Calculated properties

Compound & Symmetry & System & Functional & Remark & Result \\
\hline
(100) InAl$_3$ surface & I4/mmm, #139 & 4.2 Å thick film & DFT-r2SCAN & doubtful: it includes the strain energy of another functional's geometry & surface energy γ 0.75 J m-2 \\
SnPb$_4$S$_2$Te$_3$ & R-3m, #166 & - & MACE-MPA-0 (machine-learned potential) & - & bulk modulus 42 GPa \\
Sn$_2$GeCSi$_8$ & Cm, #8 & - & DFT-r2SCAN & - & calculated density 3.463 g cm⁻³; ⟨d$_{NN}$⟩ 2.279 Å; length of lattice vector a 10.92 Å; lattice parameter b 3.812 Å; c 12.60 Å; lattice angle β of the conventional cell 91.59 deg \\
Pb$_3$SeTe$_2$ & P-3m1, #164 & - & DFT-PBE & - & formation energy from the elements -0.45 eV/atom \\
AlTi$_3$C & R-3m, #166 & $\mathrm{N_{C}}$ center, 1 out of 7 & PET-MAD-S 1.6 (machine-learned potential) & - & substitutional energy -1.87 eV \\
AlGa3Sb4 & P-43m & - & PBE+D3 & - & polycrystalline transverse sound velocity 2.464 km/s; Debye temperature Θ$_D$ from the average sound velocity 262.8 K \\
NbRuAl2 & I-4m2 & Ag substituting for Ru, 1 in 8 & DFT-PBEsol & - & average DOS within approximately ±0.4 eV of the Fermi level 0.565 states/eV per atom \\
Ta3Ge2Si4 & C222 & - & SevenNet-l3i5 (machine-learned potential) & - & formation energy from the elements -0.38 eV/atom \\